Calculated properties

Task: estimate the r²SCAN result for B8 C1 Ti5 (R-3m).
Answer: energy of formation -1.1 eV/atom

Q: What does r²SCAN give for As1 Co1 Ge1 Ru1 V2 (P2₁/m)?
A: The energy of formation is -0.4 eV/atom.

Q: What does r²SCAN give for Fe9Pd9Pt8 (P4/m)?
A: The energy of formation is -0.2 eV/atom.

Q: What does r²SCAN give for Al3 Au1 Mg1 (Cmcm)?
A: The energy of formation is -0.2 eV/atom.

Q: What does HSE give for Cd1 Ge2 Mg1 P4 (I-4)?
A: The energy of formation is -0.3 eV/atom.

Task: estimate the r2SCAN+rVV10 result for LaBiSnS5 (Pnma).
Answer: energy of formation -1.1 eV/atom

Q: What does r2SCAN+rVV10 give for As2 Ti5 (Pnma)?
A: The energy of formation is -0.8 eV/atom.

Task: estimate the r2SCAN+rVV10 result for Al1 F6 O6 P3 (R-3c).
Answer: energy of formation -2.8 eV/atom

Q: What does r2SCAN+U give for pseudobrookite-type Sc₂TiO₅?
A: The energy of formation is -3.7 eV/atom.

Q: What does r²SCAN give for Ir1 O5 Ru2 (Pmn2₁)?
A: The energy of formation is -1.0 eV/atom.

Task: estimate the r²SCAN result for Ca2MoCu (Immm).
Answer: energy of formation 0.0 eV/atom

Q: What does r2SCAN+rVV10 give for Au3 Mn2 Sb3 (P6₃cm)?
A: The energy of formation is -0.1 eV/atom.

Task: estimate the r²SCAN result for C39 Ti24 W32 (R3m).
Answer: energy of formation -0.6 eV/atom

Task: estimate the r²SCAN result for Cu3 Mo1 O6 (P-1).
Answer: energy of formation -1.2 eV/atom

Q: What does r2SCAN+rVV10 give for Bi1 Mn1 Te2 V2 (P-3m1)?
A: The energy of formation is -0.4 eV/atom.

Task: estimate the r²SCAN result for Ge3Si (R-3).
Answer: energy of formation 0.2 eV/atom

Q: What does r²SCAN give for O2 Sr1 Y1 (P2₁/m)?
A: The energy of formation is -3.1 eV/atom.

Task: estimate the r2SCAN+rVV10 result for Ni1 S5 Si2 (Pmma).
Answer: energy of formation -0.6 eV/atom

Q: What does r2SCAN+rVV10 give for As2 Hf1 Ni1 (R-3m)?
A: The energy of formation is -0.7 eV/atom.

Q: What does r2SCAN+rVV10 give for MgNi4S5 (P63/mmc)?
A: The energy of formation is -0.7 eV/atom.

Q: What does r2SCAN+rVV10 give for N1 O1 P1 Zr2 (Pnma)?
A: The energy of formation is -2.3 eV/atom.

Q: What does GGA-PBEsol give for B4 S3 Ti5 (P-6m2)?
A: The energy of formation is -1.4 eV/atom.

Task: estimate the r²SCAN result for Ca3GeS5 (Cmc21).
Answer: energy of formation -1.7 eV/atom

Task: estimate the HSE result for K1 O9 Ru1 Sr2 Tc2 (I4/mmm).
Answer: energy of formation -1.9 eV/atom

Task: estimate the r²SCAN result for N4 Ti1 Zr2 (Fd-3m).
Answer: energy of formation -1.6 eV/atom

Q: What does r²SCAN give for Mg3 O5 Ta1 (P2/c)?
A: The energy of formation is -2.9 eV/atom.

Task: estimate the r2SCAN+rVV10 result for Ag1 Sb1 Te3 (P-1).
Answer: energy of formation -0.1 eV/atom

Q: What does r²SCAN give for B2 Ga1 Pt2 (Pmmn)?
A: The energy of formation is -0.1 eV/atom.

Task: estimate the r2SCAN+rVV10 result for Sb5 Sn3 Ti1 (Pm).
Answer: energy of formation -0.1 eV/atom

Q: What does r2SCAN+rVV10 give for Mo3 N5 Si1 Sn1 (P-1)?
A: The energy of formation is -0.7 eV/atom.

Q: What does r²SCAN give for Pd3 Si3 Ti1 (Pnma)?
A: The energy of formation is -0.5 eV/atom.

Task: estimate the r²SCAN result for C1 Fe1 Ho1 (P4₂/mmc).
Answer: energy of formation -0.3 eV/atom